First-principles data

## CaPtSn in No. 157
r2SCAN meta-GGA results
lattice constant a: 7.402 Å
lattice constant c: 4.185 Å

## K2NiBr5 in No. 107, S at the Br position (S_Br) (5-fold site), sublattice concentration 1/20
r2SCAN meta-GGA results
lattice constant a: 7.506 Å
lattice constant c: 9.239 Å
mean distance from the doped site to its nearest neighbour: 2.209 Å
change in volume per atom: 0.745 %

## (110)-oriented Ti5Co3Al2 surface in No. 123, 8.1 Å thick film
r2SCAN meta-GGA results
remark: doubtful: two programs disagree under PBEsol
density of states within about 0.2 eV of the Fermi level: 0.704 states/eV per atom

## FePd3 in I4/mmm, (100) surface, 7.7 Å film
r2SCAN meta-GGA results
computed band gap: 0.0 eV
experimental value: bulk FePd3 (Pm-3m): band gap 0 eV (a metal, no gap)